Simulation summary

At the B2GP-PLYP-D3(BJ)//ωB97X-D3(BJ) level, the RuBr3 + O⁺ + 2e⁻ channel in the electron ionization of gas-phase RuOBr3 (remark: not checked against measurements) shows a minimum energy thermochemically required for the reaction at 0 K of 18.39 eV.
At the PBE0-D3(BJ)//ωB97X-D3(BJ) level, the gas-phase dissociative electron attachment e⁻ + GaMe(iBu) → Ga(iBu) + CH3⁻ (remark: not checked against measurements) shows a minimum energy thermochemically required for the reaction at 0 K of 1.61 eV.